Q: What does r2SCAN molecular dynamics give for the recoil ejection of F from the surface of slab of Si(100)-(2×1) with each dimer atom capped by one H and HF subsequently added at an areal density of 2.5 nm⁻² (F recoil perpendicular to and away from the surface, outermost site, 1 F–Si surface bond, cell area 1.18 nm², 0 K) (remark: not checked against measurements)?
A: The estimated final outward KE of escaped F3Si following a recoil of 6.29 eV is 0.73 eV and the estimated asymptotic outward kinetic energy of F for an initial recoil energy of 9.603 eV is 0.83 eV.